Simulation summary

| formula | space group | system | method | result |
|---|---|---|---|---|
| LaCu7O12 | Im-3, #204 | - | r2SCAN meta-GGA | F_vib(50 K) 68 meV per atom; F_vib(100 K) 67 meV per atom; F_vib(200 K) 60 meV per atom; F_vib(298 K) 46 meV per atom; F_vib(600 K) -33 meV per atom; F_vib(1000 K) -194 meV per atom |
| CsNa3Li12Ge4O16 | I4/m | - | r2SCAN meta-GGA | dν/dP of the highest-wavenumber mode 6.8 cm-1/GPa; mode gamma of the highest-energy phonon 0.62; minimum mode Grüneisen parameter for frequencies at or above 50 cm-1 -0.2; K 71 GPa |
| PbTiO4 | I4_1md, #109 | electrons | r2SCAN + spin-orbit coupling | maximum power factor divided by relaxation time at 300 K 6.9 ×10¹⁰ W/(m K² s); maximum power factor divided by relaxation time at 600 K 20 ×10¹⁰ W/(m K² s); maximum power factor divided by relaxation time at 900 K 40 ×10¹⁰ W/(m K² s) |
| Cs2TcF6 | P-3m1 | - | r2SCAN meta-GGA | Cs RMS displacement per axis at 298 K 0.140 Å; Tc RMS displacement per axis at 298 K 0.115 Å; F RMS displacement per axis at 298 K 0.156 Å |